DFT results

| Formula | Symmetry | Method | Formation energy [eV per atom] | experiment |
|---|---|---|---|---|
| orthorhombic Rb2TcOF4 | Cmcm | r²SCAN | -2.6 | - |
| orthorhombic RbOH·2H2O | Pmc21 | r2SCAN+rVV10 | -1.2 | RbOH(H2O)2 (phase not stated): formation enthalpy -251.73 kcal/mol (single crystal, 298 K) |